Simulation summary

alpha-Al2O3 (R-3c), P on O's site, charge +1, C1 symmetry | PBEsol at r²SCAN's lattice | d(P–O) at the defect: 1.857 Å
α-quartz GeO2 (P3121), P on Ge's site next to a vacancy of O, charge -1, C1 symmetry | r2SCAN meta-GGA | length of the shortest P–O bond at the defect center: 1.478 Å | net integrated spin magnetization: 0 μ_B